Calculated properties

Calculations on a Ga substitutional on Si in 4H-silicon carbide (4H polytype, charge 0, spin 1/2, on the hexagonal site of Si, about C1 symmetry, nucleus: C with 3 Si at 1.85 to 1.87 Å and 1 Ga at 2.06 Å, with the most spin) with PBEsol on HSE06 geometries yield a ¹³C Fermi contact term a of 7.54 MHz, a dipolar part of the ¹³C hyperfine interaction, (A∥ − A$_{iso}$)/2 of 11.3 MHz and a Voronoi spin population of the atom of 0.114 electrons.